DFT results

When FeMoO3 (R-3, rhombohedral) is calculated with r2SCAN+U, the energy above competing phases is 15 meV/atom.
We ran r²SCAN on Mg30CdZnO32 (P4/mmm) and found that its density is 3.90 g/cm³, its energy above competing phases is 17 meV/atom and its cohesive energy is 5.12 eV/atom.